First-principles data

Formula, Symmetry, System, Method, Remark, "Equilibrium activation energy for diffusion by the vacancy mechanism, relative to its most stable site [eV]"
cubic Mo, No. 229, Cd solute, optB86b-vdW on r2SCAN geometries, the same calculation in r2SCAN missed its lab check on differences between solutes, 3.74
hexagonal Os, No. 194, Bi solute, PBEsol on r2SCAN geometries, the same calculation in r2SCAN missed its lab check on differences between solutes, 5.77
Hf, P63/mmc, dissolved Sn, r2SCAN meta-GGA, this method missed its lab check on differences between solutes, 3.39
cubic Nb, No. 229, Bi solute, RPBE on r2SCAN geometries, the same calculation in r2SCAN missed its lab check on differences between solutes, 2.96